Calculated properties

| formula | symmetry | system | theory | relative change in the (001) interplanar spacing [%] |
|---|---|---|---|---|
| tetragonal ordered Cs$_3$Cd$_{0.5}$Zn$_{0.5}$Br$_5$ | I$\bar{4}$2m | biaxially strained by +3% in the (001) plane | PBE | -2.942 |
| tetragonal ordered Sr$_{0.5}$Ca$_{0.5}$TiO$_3$ | I$\bar{4}$2m | biaxially strained by +1.6% in the (001) plane | PBEsol | -1.008 |
| chalcopyrite AgGaS2 | I-42d | -1% biaxial strain in the (001) plane | LDA | 1.478 |
| LaYAl2O6 | I-42m | -0.8% biaxial strain in the (001) plane | PBEsol | 0.598 |
| tetragonal Al$_4$PbBaTe$_8$ | P422 | biaxially strained by +3% in the (001) plane | PBE | -1.282 |
| tetragonal FeCoBaAs$_2$ | I$\bar{4}$m2 | biaxially strained by -2% in the (001) plane | PBEsol | 2.224 |
| tetragonal MoAs | I4$_1$md | biaxially strained by -0.5% in the (001) plane | PBEsol | 0.570 |
| Ti2RuAl3 | I-4m2 | +2.4% biaxial strain in the (001) plane | PBEsol | -2.624 |
| chalcopyrite InCuSe$_2$ | I$\bar{4}$2d | biaxially strained by +0.75% in the (001) plane | PBEsol | -1.017 |
| ZrHfO4 | P-4m2 | -1% biaxial strain in the (001) plane | PBEsol | 0.451 |
| tetragonal ordered Zr$_{0.75}$Hf$_{0.25}$O$_2$ | P$\bar{4}$m2 | biaxially strained by -2% in the (001) plane | PBEsol | 0.962 |
| tetragonal CdCaO$_2$ | P4/mmm | biaxially strained by +3.6% in the (001) plane | PBE | -2.450 |
| tetragonal InAg$_2$N$_2$I | I$\bar{4}$m2 | biaxially strained by +1% in the (001) plane | PBEsol | -0.980 |
| tetragonal Al$_5$Cu$_2$NiCo$_2$ | P4mm | biaxially strained by +0.75% in the (001) plane | PBEsol | -0.870 |
| tetragonal Ni$_{12}$FeMn$_3$ | P4/mmm | biaxially strained by +4.5% in the (001) plane | LDA | -5.549 |
| tetragonal ordered HgS$_{0.5}$Te$_{0.5}$ | P$\bar{4}$m2 | biaxially strained by -1% in the (001) plane | r²SCAN | 1.461 |
| tetragonal Al$_3$GaEu | I$\bar{4}$m2 | biaxially strained by +2% in the (001) plane | PBEsol | -1.528 |
| tetragonal Co$_2$Fe$_2$N | P4/mmm | biaxially strained by +1.6% in the (001) plane | PBE | -0.984 |
| layered perovskite Sr2RuO4 | I4/mmm | -1.5% biaxial strain in the (001) plane | PBEsol | 0.877 |
| tetragonal Ag$_{13}$Mg$_3$ | P4mm | biaxially strained by -1% in the (001) plane | PBEsol | 1.211 |
| tetragonal Be$_2$LiSiGe | P4/nmm | biaxially strained by -1.5% in the (001) plane | PBE | 0.459 |
| LaNbSe4 | I41/a | -1% biaxial strain in the (001) plane | PBE | 1.245 |
| tetragonal ordered Sc$_{0.6}$Ga$_{0.4}$N | I4/mmm | biaxially strained by -1.2% in the (001) plane | PBE | 0.986 |
| rutile TiO$_2$ | P4$_2$/mnm | biaxially strained by -1% in the (001) plane | r²SCAN | 0.670 |
| tetragonal CuNi$_2$ | I4/mmm | biaxially strained by -1% in the (001) plane | PBEsol | 1.294 |
| LaIrSi3 | I4mm | -1% biaxial strain in the (001) plane | r²SCAN | 0.715 |
| CoF2 | P42/mnm | -3.6% biaxial strain in the (001) plane | r²SCAN | 3.369 |
| tetragonal Nb$_2$Ta$_2$HfN$_5$ | I4mm | biaxially strained by +0.8% in the (001) plane | PBEsol | -0.385 |
| KNbO3 | P4mm | +1.5% biaxial strain in the (001) plane | LDA | -1.044 |
| HfZrNb2O8 | P-4m2 | +1% biaxial strain in the (001) plane | PBE | -0.472 |
| tetragonal Ti$_2$ZrBa$_3$O$_9$ | P4/mmm | biaxially strained by -1% in the (001) plane | PBEsol | 0.630 |
| Sn4SeTe3 | P4/mmm | -3% biaxial strain in the (001) plane | PBEsol | 0.269 |